Simulation summary

We ran MACE-MPA-0 (machine-learned potential) on the (100) surface of TiPd3 [I4/mmm] (5.8 Å film) and found that its γ_surf is 1.78 J m-2.
We ran r²SCAN+D4 on the MgIn₂P₂(101̄0) surface [P6₃/mmc] (d_slab = 10.2 Å) and found that its γ_surf is 1.34 J m-2.
When the ordered Mg₁.₅Zn₁.₅Ga(110) surface [Cmcm] (d_slab = 7.7 Å) is calculated with PBEsol (remark: doubtful: the cell, or its vacuum, may be too small for this result), the γ_surf is 0.80 J m-2.
We ran r2SCAN on the BaSr₃Sb₂O(100) surface [I4mm] (d_slab = 7.4 Å) and found that its γ_surf is 0.83 J m-2.
We ran HSE12 on the Nb₈Sn(110) surface [I4/mmm] (d_slab = 13.9 Å) (remark: doubtful: it includes the strain energy of another functional's geometry) and found that its γ_surf is 2.80 J m-2.
When the ZnSb₂(100) surface [P2₁/c] (d_slab = 9.8 Å) is calculated with MS-PBEl (remark: doubtful: it includes the strain energy of another functional's geometry), the γ_surf is 0.23 J m-2.
When the Rb₂NaRhF₆(110) surface [Fm3̄m] (d_slab = 9.0 Å) is calculated with LDA (remark: doubtful: it includes the strain energy of another functional's geometry), the γ_surf is 0.62 J m-2.
When the FeCu₂Al₄(101) surface [I4/mmm] (d_slab = 3.8 Å) is calculated with WC (remark: doubtful: it includes the strain energy of another functional's geometry), the γ_surf is 1.82 J m-2.